DFT results

Task: estimate the DFT-r2SCAN result for La<sub>6</sub>In<sub>2</sub>Sb (space group P-62m).
Answer: D(E) averaged from about 0.2 eV below to about 0.2 eV above E<sub>F</sub> 1.099 states/eV per atom

Q: What does DFT-r2SCAN give for the (11-20) surface of Ca4Ag2InGa (space group R-3m) (13.0 Å film)?
A: The work function Φ is 3.20 eV.

Task: estimate the HSE03 result for a C-for-Se substitution in 2H-TaSe<sub>2</sub> (1 in 16) (remark: doubtful: the cells may differ in a second way, such as a distortion that only some of them made, so their differences needn't come from the stated change).
Answer: D(E) averaged from about 0.4 eV below to about 0.4 eV above E<sub>F</sub> 0.403 states/eV per atom

Q: What does PET-OMat-S (machine-learned potential) give for a Fe-for-Si substitution in wurtzite-stannite Cu<sub>2</sub>HgSiSe<sub>4</sub> (1 in 4)?
A: The ΔE<sub>sub</sub> is 0.99 eV.

Q: What does AM05 give for a Hf-for-vanadium substitution (site 1 of 4) in ordered Zr<sub>0.25</sub>Ti<sub>0.75</sub>V<sub>2</sub> (space group P3m1) (1 in 24) (remark: doubtful: it includes the strain energy of another functional's geometry)?
A: The ΔE<sub>sub</sub> is 0.76 eV.

Task: estimate the PET-OMat-S (machine-learned potential) result for a Ba-for-K substitution (site 1 of 2) in K<sub>2</sub>ScTlCl<sub>6</sub> (space group R3) (1 in 8).
Answer: ΔE<sub>sub</sub> -1.26 eV

Q: What does DFT (LDA) give for Ti<sub>2</sub>Cu<sub>3</sub> (space group I4/mmm)?
A: The magnetization M is 0.00 μB per atom.

Q: What does DFT-HSE06 give for a neutral Mg-on-Zn antisite in Mg5AuZn2 (space group Fmmm) (32-atom cell)?
A: The D(E) averaged from about 0.4 eV below to about 0.4 eV above E<sub>F</sub> is 0.276 states/eV per atom.